Calculated properties

According to PBEsol, Be3CdHg3S7 (R3m) (-1% uniaxial strain along [0001]) has an electron effective mass m* of 0.10 m_e.
According to PBEsol, SnAsO4F (C2/m, no. 12) has an electron effective mass m* of 0.41 m_e.
According to r2SCAN+D3(BJ), C10H9N3 (P-1, no. 2) (at 1 GPa) (remark: doubtful) has an electron effective mass m* of 6.48 m_e.
According to PBEsol, Li2HgSiS3Se (Cm, no. 8) has an electron effective mass m* of 0.22 m_e.
According to rev-vdW-DF2, Ge2In2S5 (P-3m1, no. 164) (remark: doubtful) has an electron effective mass m* of 0.29 m_e.
According to HSE06, Al5As3Se3 (Pmm2, no. 25) (at 1 GPa) (remark: doubtful) has an electron effective mass m* of 0.33 m_e.
According to r2SCAN-L, CaPdO3 (P63/mmc, no. 194) (at 12 GPa) has an electron effective mass m* of 0.83 m_e.
According to r2SCAN, Pb5MgSe3Te3 (P3m1, no. 156) has an electron effective mass m* of 0.22 m_e.
At the GLLB-SC level, NaSrHgBi (F-43m, no. 216) (-1.5% biaxial strain in the (001) plane) shows an electron effective mass m* of 0.20 m_e.
According to WC, KAg2PCl6 (R3, no. 146) has an electron effective mass m* of 1.41 m_e.
According to LDA, CuAl2PSe2 (I-4m2, no. 119) (remark: doubtful) has an electron effective mass m* of 0.25 m_e.
According to HSE06+D3, β-PbO (at 1 GPa) has an electron effective mass m* of 0.33 m_e.
At the PBEsol level, KAgHgS2 (C2/m, no. 12) (+3% biaxial strain in the (010) plane, other dimensions held) shows an electron effective mass m* of 0.16 m_e.
At the PBEsol+U level, NdCu2BiO2Se2 (P4mm, no. 99) shows an electron effective mass m* of 0.18 m_e.
At the mTASK level, Cs2InH5 (P4/mmm, no. 123) (+2% uniaxial strain along [110]) (remark: doubtful: the differences between the cells may be largely numerical noise or rounding) shows an electron effective mass m* of 0.59 m_e.
According to HSE06, GeBi2Te4 (R-3m) (+2% biaxial strain in the (10-10) plane, other dimensions held) has an electron effective mass m* of 0.13 m_e.
According to optB88-vdW, CdZnSnO4 (Pmma, no. 51) (-1% uniaxial strain along [001]) has an electron effective mass m* of 0.16 m_e.
At the PBEsol level, elpasolite Cs2NaYBr6 (Fm-3m, no. 225) (-0.8% biaxial strain in the (001) plane) shows an electron effective mass m* of 1.15 m_e.
According to r2SCAN, COTe (R3m, no. 160) (at 1 GPa) has an electron effective mass m* of 0.98 m_e.
According to vdW-DF2, AgInSe2 (P42/m, no. 84) (+0.5% uniaxial strain along [100]) has an electron effective mass m* of 0.40 m_e.
According to PBEsol, Sc2S3 (Fddd, no. 70) (-1.6% uniaxial strain along [001]) (remark: doubtful) has an electron effective mass m* of 0.40 m_e.
According to mTASK, MgZn5S5Se (P3m1, no. 156) has an electron effective mass m* of 0.25 m_e.
According to PBEsol, Zn6S2SeTe3 (P3m1, no. 156) has an electron effective mass m* of 0.10 m_e.
According to EV93, C4H9N7 (P21/m) (at 2 GPa) (remark: doubtful) has an electron effective mass m* of 2.26 m_e.